First-principles data

Q: What does rSCAN give for NaAlSiTe4 in I-4?
A: The volume is 35.2 Å³/atom.